DFT results

Crystal & Case & Theory & Average distance from iron to the oxygen donor atoms of the ligand [Å] & Mean bond length ⟨Fe–O$_w$⟩ [Å] & Number of H-bonds donated by the solute to the outer waters & Number of hydrogen bonds accepted from outer-sphere water molecules \\
\hline
aqueous [Fe(H2PO2)(H2O)5]²⁺ & octahedral, sextet, ligand bound by 1 O; ligand, in any protonation state: hypophosphite & B3LYP-D4/C-PCM with 12 explicit outer waters & 1.946 & 2.061 & 9 & 4 \\